Computed values

With r2SCAN meta-GGA, we obtain for a (311)-oriented surface of C15 HfMo2 (outermost layer a half layer of Mo, subsurface Hf) a work function φ of 3.94 eV.
With HSE06 hybrid DFT, we obtain for O on Te's site in Ga2Te3 (Cc) (site 4a at 0.13 0.42 0.36) an ε(0/−2) − E_v of 1.29 eV and an E_c − ε(0/−2) of 0.06 eV.
Calculations on the (100) surface of BaSiO3 (P212121) (ending in SiO over Ba2O4) with r2SCAN meta-GGA yield a displacement of surface silicon atoms away from the middle of the slab of -1.06 Å and a displacement of surface oxygen atoms away from the middle of the slab of -0.06 Å.
Calculations on a (11-20)-oriented surface of MgSe (R3m) (outermost layer MgSe, subsurface MgSe, from the bulk band edges) with r²SCAN+rVV10 yield a valence band maximum below the vacuum level of 6.60 eV.
With r²SCAN with HSE06 band edges, we obtain for Ru on the Y site (Ru_Y) in NaYRuH6 (F-43m) (defect formation energy minimized over growth conditions) (remark: further charges may be stable) a formation energy at the VBM for charge state +1 of 5.20 eV, a formation energy at the VBM for charge state 0 of 7.00 eV, a formation energy at the VBM for charge state -1 of 9.40 eV, a formation energy at the VBM for charge state -2 of 12.92 eV and a formation energy at the VBM for charge state -3 of 16.97 eV.
With r2SCAN meta-GGA, we obtain for F hopping between interstitial positions in zinc-blende BN (singly negative) (remark: r2SCAN's barrier changed by -0.42 eV from the smaller supercell to the larger, so it may not be converged in the cell's size; this method missed its lab check) an activation energy for 3D migration of 1.20 eV.
With r²SCAN with HSE06 band edges, we obtain for an O monovacancy (V_O) in Li2ScIO6 (R3) (site multiplicity 9, Wyckoff letter b, coordinates 0.05, 0.68, 0.29) (remark: further charges may be stable) a ZPL position for electron capture by a center of charge +1 of 2.52 eV, a Franck–Condon relaxation energy on electron trapping by the +1 charge state of 1.20 eV, a ⟨ħω⟩ (e⁻ capture, initial q = +1) of 74 meV, a lower limit on the Huang–Rhys factor for electron capture by a center of charge +1 of 16.2, a classical barrier for nonradiative electron capture in the +1 charge state of 0.36 eV and an emission peak energy for radiative electron capture in charge state +1 of 1.32 eV.
Calculations on a (110)-oriented surface of Nb4MoSb4 (I4/m) (outermost layer Sb, subsurface Nb) with r2SCAN meta-GGA yield an E_surf of 0.71 J/m^2.
Calculations on Al on Si's site next to B on Si's site in α-quartz SiO2 (P3221) with HSE06 hybrid DFT (remark: the host may rearrange around Al_Si–B_Si(+1)) yield a total magnetisation (charge state +1) of 1 Bohr magnetons.
Calculations on Y vacancy in BaYCuSe3 (Cmcm) (in the growth that favours it most) with r²SCAN+rVV10 with HSE06 band edges yield a formation energy at the VBM for charge state +1 of 2.50 eV and a formation energy at the VBM for charge state -3 of 4.07 eV.
Calculations on a (10-11)-oriented surface of Zr3Ru4Sb (R-3m) (outermost layer a half layer of Sb, subsurface Ru) with r2SCAN meta-GGA yield a local moment on the ruthenium atoms nearest the surface of 0.00 Bohr magnetons.
Calculations on a Ti dopant on a Ta site (Ti_Ta) in M'-YTaO4 (P2/c) (defect formation energy minimized over growth conditions) with r²SCAN with HSE06 band edges (remark: further charges may be stable) yield a ΔH_f (E_F = E_VBM + E_g/2) of -0.15 eV.
Calculations on a (101)-oriented surface of SrIrGe3 (I4mm) (outermost layer Sr, subsurface Ge and Ir) with r2SCAN meta-GGA yield a work function φ of 2.24 eV.
Calculations on a (10-10)-oriented surface of Hf6FeGa2 (P-62m) (outermost layer Hf, subsurface Ga) with r2SCAN meta-GGA yield a local moment on the iron atoms nearest the surface of 0.88 Bohr magnetons.
Calculations on a (100)-oriented surface of CuC4N2H4Cl2 (C2/m) (outermost layer 2 H, subsurface Cl, from the bulk band edges) with r²SCAN+rVV10 yield an electron affinity (EA) of 4.72 eV.
With r²SCAN with HSE06 band edges, we obtain for a Cr dopant on a Sn site (Cr_Sn) in rutile SnO2 (P42/mnm) a ZPL position for electron capture by a center of charge +1 of 1.68 eV, a Franck–Condon relaxation energy on electron trapping by the +1 charge state of 0.69 eV, a ⟨ħω⟩ (e⁻ capture, initial q = +1) of 79 meV, a lower limit on the Huang–Rhys factor for electron capture by a center of charge +1 of 8.7, a classical barrier for nonradiative electron capture in the +1 charge state of 0.36 eV and an emission peak energy for radiative electron capture in charge state +1 of 0.99 eV.